Computed values

Within LAK on r²SCAN geometries, an In atom (bonded to 6 O; to 7 O without the defect; 3.91 Å from the defect) at an O vacancy (charge +2; the missing O was bonded to 2 In and 1 Ga; nearest metals In at 2.0 Å, In at 2.1 Å, Ga at 2.4 Å, In at 2.9 Å and Ga at 3.4 Å) in a-In-Ga-O (cation ratio In:Ga = 2:1) (remark: such values missed their lab check, which had only other elements; a learned potential made the glass; includes a lasting rearrangement of the glass) is found to have a ¹¹⁵In NMR quadrupolar coupling parameter C_Q of 88 MHz. Within r2SCAN, an In atom (bonded to 6 O; to 5 O without the defect; 3.41 Å from the defect) at an O vacancy (charge 0; the missing O was bonded to 3 Ga; nearest metals Ga at 1.5 Å, Ga at 1.6 Å, Ga at 2.6 Å, In at 3.1 Å and Ga at 3.4 Å) in a-In-Ga-O (cation ratio In:Ga = 1:2) (remark: such values missed their lab check, which had only other elements; a learned potential made the glass) is found to have a ¹¹⁵In NMR quadrupolar coupling parameter C_Q of -166 MHz and an EFG asymmetry parameter η of 0.67. Within HSE06 on r²SCAN geometries, an In atom (bonded to 4 O; to 5 O without the defect; 2.41 Å from the defect) at an O vacancy holding two H (charge 0; as two H on metals; the missing O was bonded to 2 In and 1 Zn; nearest metals Zn at 1.8 Å, In at 1.9 Å, In at 2.4 Å, In at 3.1 Å and Zn at 3.6 Å) in a-In-Zn-O (cation ratio In:Zn = 1:2) (remark: such values missed their lab check, which had only other elements; a learned potential made the glass) is found to have a ¹¹⁵In NMR quadrupolar coupling parameter C_Q of 201 MHz. Within LAK on r²SCAN geometries, an In atom (bonded to 4 O; to 5 O without the defect; 2.16 Å from the defect) at an O vacancy (charge 0; the missing O was bonded to 2 In and 1 Zn; nearest metals In at 1.7 Å, In at 2.2 Å, Zn at 2.4 Å, In at 3.0 Å and In at 3.1 Å) in amorphous In-Ga-Zn oxide (In:Ga:Zn = 2:1:3) (remark: such values missed their lab check, which had only other elements; a learned potential made the glass) is found to have a ¹¹⁵In NMR quadrupolar coupling parameter C_Q of -244 MHz. Within LAK on r²SCAN geometries, an In atom (bonded to 4 O; 3.09 Å from the defect) at interstitial H (charge -1; as a hydroxyl; nearest metals Ga at 2.5 Å, In at 2.7 Å, Ga at 2.7 Å, In at 2.9 Å and Ga at 3.1 Å) in a-In–Ga–Zn–O with cation ratio In:Ga:Zn = 3:1:1 (remark: such values missed their lab check, which had only other elements; a learned potential made the glass; it may ionize in a larger cell; metals trap two of the electrons, and in HSE06 such forms are almost never as stable as charge +1; includes a lasting rearrangement of the glass) is found to have a ¹¹⁵In NMR quadrupolar coupling parameter C_Q of 201 MHz. Within LAK on r²SCAN geometries, an In atom (bonded to 5 O; 3.93 Å from the defect) at an O vacancy (charge +2; the missing O was bonded to 1 In, 1 Ga and 2 Zn; nearest metals Zn at 1.9 Å, Zn at 2.2 Å, Ga at 2.4 Å, In at 2.6 Å and Zn at 3.1 Å) in amorphous In-Ga-Zn oxide (In:Ga:Zn = 5:1:6) (remark: such values missed their lab check, which had only other elements; a learned potential made the glass) is found to have a ¹¹⁵In NMR quadrupolar coupling parameter C_Q of -281 MHz. Within HSE06 on r²SCAN geometries, an In atom (bonded to 5 O; 3.12 Å from the defect) at interstitial H (charge -1; as H on metal; nearest metals Zn at 1.9 Å, Ga at 2.0 Å, In at 2.1 Å, In at 3.1 Å and In at 3.1 Å) in a-In–Ga–Zn–O with cation ratio In:Ga:Zn = 10:1:1 (remark: such values missed their lab check, which had only other elements; a learned potential made the glass; usually not the lowest form at this charge) is found to have a ¹¹⁵In NMR quadrupolar coupling parameter C_Q of 300 MHz. An In atom (bonded to 5 O; to 6 O without the defect; 2.96 Å from the defect) at interstitial H (charge +1; as a hydroxyl; nearest metals Zn at 2.5 Å, In at 2.6 Å, In at 2.6 Å, Zn at 2.7 Å and In at 2.8 Å) in amorphous In-Zn oxide (In:Zn = 2:1) was studied in r2SCAN (remark: such values missed their lab check, which had only other elements; a learned potential made the glass), where its ¹¹⁵In NMR quadrupolar coupling parameter C_Q equals 265 MHz and its EFG asymmetry parameter η equals 0.59. An In atom (bonded to 5 O at 2.03 to 2.24 Å) in a-In–Ga–Zn–O with cation ratio In:Ga:Zn = 2:1:2 (defect-free, quenched sample 7) was studied in r2SCAN (remark: such values missed their lab check, which had only other elements; a learned potential made the glass), where its ¹¹⁵In NMR quadrupolar coupling parameter C_Q equals -304 MHz and its EFG asymmetry parameter η equals 0.08. An In atom (bonded to 4 O and 1 H; to 5 O without the defect; 2.03 Å from the defect) at an O vacancy with one H 4.3 Å away (charge -1; as H on metal; the missing O was bonded to 1 In and 2 Ga; the metals nearest to the vacant site are Ga at 1.6 Å, Ga at 1.7 Å, In at 1.8 Å, Ga at 2.7 Å and Ga at 4.2 Å) in a-In-Ga-O (cation ratio In:Ga = 1:1) was studied in r2SCAN (remark: such values missed their lab check, which had only other elements; a learned potential made the glass; metals trap two of the electrons, and in HSE06 such forms are almost never as stable as charge +1; the sign means little, as η is near 1), where its ¹¹⁵In NMR quadrupolar coupling parameter C_Q equals 106 MHz and its EFG asymmetry parameter η equals 0.94. Within LAK on r²SCAN geometries, an In atom (bonded to 6 O; 3.17 Å from the defect) at interstitial H (charge +1; as a hydroxyl; nearest metals Ga at 2.4 Å, In at 2.6 Å, In at 2.7 Å, In at 2.9 Å and In at 3.1 Å) in a-In-Ga-O (cation ratio In:Ga = 3:1) (remark: such values missed their lab check, which had only other elements; a learned potential made the glass) is found to have a ¹¹⁵In NMR quadrupolar coupling parameter C_Q of 148 MHz. Within r2SCAN, an In atom (bonded to 5 O and 1 H; to 6 O without the defect; 2.00 Å from the defect) at an O vacancy holding two H (charge +2; as one H on metal and a hydroxyl; the missing O was bonded to 3 In; nearest metals In at 2.0 Å, In at 2.1 Å, In at 2.3 Å, Zn at 3.4 Å and In at 3.6 Å) in a-In-Zn-O (cation ratio In:Zn = 5:1) (remark: such values missed their lab check, which had only other elements; a learned potential made the glass) is found to have a ¹¹⁵In NMR quadrupolar coupling parameter C_Q of 69 MHz and an EFG asymmetry parameter η of 0.51. Within HSE06 on r²SCAN geometries, an In atom (bonded to 6 O; 3.53 Å from the defect) (the lower in coupling of 2 such) at an O vacancy with one H 2.7 Å away (charge -1; as H on metal; the missing O was bonded to 1 In, 1 Ga and 1 Zn; the metals nearest to the vacant site are In at 1.3 Å, Ga at 1.6 Å, Zn at 2.7 Å, In at 3.1 Å and Ga at 3.4 Å) in a-InGaZnO4 (cooling rate 270 K/ps) (remark: such values missed their lab check, which had only other elements; a learned potential made the glass; metals trap two of the electrons, and in HSE06 such forms are almost never as stable as charge +1) is found to have a ¹¹⁵In NMR quadrupolar coupling parameter C_Q of -238 MHz. An In atom (bonded to 5 O; 2.99 Å from the defect) at an O vacancy holding one H (charge +1; as H on metal; the missing O was bonded to 2 Ga and 1 Zn; nearest metals Ga at 1.7 Å, Ga at 1.7 Å, Zn at 2.6 Å, Ga at 3.5 Å and Zn at 3.5 Å) in a-In–Ga–Zn–O with cation ratio In:Ga:Zn = 2:3:1 was studied in HSE06 on r²SCAN geometries (remark: such values missed their lab check, which had only other elements; a learned potential made the glass; includes a lasting rearrangement of the glass), where its ¹¹⁵In NMR quadrupolar coupling parameter C_Q equals 106 MHz. An In atom (with a share of the trapped electrons; neighbours O at 2.09, 2.27, 2.30 and 2.61 Å; nearest metal In at 2.80 Å; 1.85 Å from the defect) at an O vacancy (charge 0; the missing O was bonded to 3 In; nearest metals In at 1.9 Å, In at 2.0 Å, In at 2.3 Å, In at 2.5 Å and In at 3.4 Å) in In2O3 in the amorphous phase was studied in r2SCAN (remark: such values missed their lab check, which had only other elements; a learned potential made the glass; it may ionize in a larger cell; includes a lasting rearrangement of the glass), where its ¹¹⁵In NMR quadrupolar coupling parameter C_Q equals -446 MHz and its EFG asymmetry parameter η equals 0.28. Within HSE06 on r²SCAN geometries, an In atom (bonded to 4 O; to 5 O without the defect; 2.11 Å from the defect) at an O vacancy with one H 3.0 Å away (charge -1; as H on metal; the missing O was bonded to 1 In and 3 Zn; the metals nearest to the vacant site are Zn at 1.4 Å, Zn at 1.5 Å, In at 2.1 Å, Zn at 2.5 Å and Zn at 3.2 Å) in a-In-Zn-O (cation ratio In:Zn = 1:3) (remark: such values missed their lab check, which had only other elements; a learned potential made the glass; it may ionize in a larger cell; metals trap two of the electrons, and in HSE06 such forms are almost never as stable as charge +1) is found to have a ¹¹⁵In NMR quadrupolar coupling parameter C_Q of -179 MHz.